First-principles data

Hf<sub>4</sub>BN<sub>3</sub>(1 0 1) surface [C2/m, no. 12] by DFT-r2SCAN => electron work function 2.70 eV